hexagonal Ca2CuZn2P3 (space group P6_3/mmc) by DFT-HSE06 -> high-frequency dielectric constant 9.32, refractive index 3.05, Δn 0.122, below-bandgap Fresnel reflectance 0.257, high-frequency polarizability α∞ 26.3 Å³ per formula unit
monoclinic Ag2HgSiTe3Se (space group Cm) by r2SCAN and r2SCAN+rVV10 -> high-frequency dielectric constant 10.4, ε_ion 3.99, refractive index 3.23, Δn 0.547, below-bandgap Fresnel reflectance 0.278, high-frequency polarizability α∞ 42.4 Å³ per formula unit
hexagonal Cs3V2Cl9 (space group P6_3/mmc) by r2SCAN+U+rVV10 and HSE06 -> high-frequency dielectric constant 3.00, ε_ion 2.49, refractive index 1.73, Δn 0.010, below-bandgap Fresnel reflectance 0.072, high-frequency polarizability α∞ 37.9 Å³ per formula unit
rhombohedral BaPdF6 (barium hexafluoropalladate) (space group R-3m) by DFT-r2SCAN (remark: has imaginary modes) -> high-frequency dielectric constant 2.83, refractive index 1.68, Δn 0.081, below-bandgap Fresnel reflectance 0.065, high-frequency polarizability α∞ 10.5 Å³ per formula unit, highest polar LO phonon frequency 636 cm⁻¹
monoclinic MgCdSe2 (space group Cm) by DFT-HSE06 -> high-frequency dielectric constant 5.00, refractive index 2.24, Δn 0.026, below-bandgap Fresnel reflectance 0.146, high-frequency polarizability α∞ 14.9 Å³ per formula unit
monoclinic BaS3O9 (space group P2_1) by DFT-HSE06 -> high-frequency dielectric constant 2.37, refractive index 1.54, Δn 0.047, below-bandgap Fresnel reflectance 0.045, high-frequency polarizability α∞ 15.3 Å³ per formula unit
rhombohedral RbBO2 (rubidium metaborate) (space group R-3c) by DFT-HSE06 -> high-frequency dielectric constant 2.31, refractive index 1.52, Δn 0.097, below-bandgap Fresnel reflectance 0.042, high-frequency polarizability α∞ 4.67 Å³ per formula unit
tetragonal CaAg2SnS4 (space group I-42m) by DFT-HSE06 -> high-frequency dielectric constant 5.21, refractive index 2.28, Δn 0.002, below-bandgap Fresnel reflectance 0.153, high-frequency polarizability α∞ 28.0 Å³ per formula unit
monoclinic K3GeSe3 (space group C2/m) by r2SCAN and r2SCAN+rVV10 -> high-frequency dielectric constant 4.11, ε_ion 3.78, refractive index 2.03, Δn 0.032, below-bandgap Fresnel reflectance 0.115, high-frequency polarizability α∞ 26.2 Å³ per formula unit
orthorhombic BiCd2O2(AsO4) (space group Cmc2_1) by DFT-HSE06 -> high-frequency dielectric constant 3.91, refractive index 1.98, Δn 0.119, below-bandgap Fresnel reflectance 0.108, high-frequency polarizability α∞ 16.6 Å³ per formula unit
monoclinic Sr2P2S6 (space group P2_1/c) by DFT-HSE06 -> high-frequency dielectric constant 4.39, refractive index 2.10, Δn 0.037, below-bandgap Fresnel reflectance 0.125, high-frequency polarizability α∞ 30.7 Å³ per formula unit
monoclinic InAl7N8 (space group Cm) by DFT-r2SCAN -> high-frequency dielectric constant 4.50, ε_ion 4.14, refractive index 2.12, Δn 0.044, below-bandgap Fresnel reflectance 0.129, high-frequency polarizability α∞ 22.6 Å³ per formula unit